Task: estimate the DFT-LDA result for the (11-20) GaInN2 surface (P3m1) (6.6 Å slab).
Answer: γ_surf 1.58 J m-2

Q: What does MACE-MPA-0 (machine-learned potential) give for the (010) surface of CoNiAlAs (Pmc21) (5.7 Å film)?
A: The γ_surf is 1.73 J m-2.

Q: What does DFT-LDA give for the (110) AlCuCoW surface (P4mm) (7.9 Å slab) (remark: doubtful: it includes the strain energy of another functional's geometry)?
A: The γ_surf is 2.54 J m-2.

Q: What does DFT (PBE) give for the (11-20) surface of Ga2NAs (P3m1) (5.4 Å film) (remark: doubtful: it includes the strain energy of another functional's geometry)?
A: The γ_surf is 0.36 J m-2.